Experiment gives HfO2 (phase not stated) a smallest direct gap of 5.9 eV. HSEsol gives rutile hafnium oxide in P42/mnm a calculated smallest direct gap of 5.479 eV.
HSE06 hybrid DFT predicts that As2AuLaZn in P3m1 (remark: doubtful: the cell is unstable against strain in DFT) has an elastic constant C11 of 140.8 GPa, an elastic constant C12 of 45.94 GPa, an elastic constant C13 of 39.47 GPa, an elastic constant C33 of 129.9 GPa and an elastic constant C44 of -18.06 GPa.
DFT-LDA predicts that Ag2BaPt3 in P6/mmm (remark: doubtful: it includes the strain energy of another functional's geometry) has an energy of formation of -0.4 eV/atom.
LDA (VWN) predicts that L12-ordered Au3Cu (-4.5% uniaxial strain along [111]) (remark: doubtful) has a density of states within about 0.2 eV of the Fermi level of 0.295 states/eV per atom and a mean Fermi velocity of 8.976 10⁵ m/s.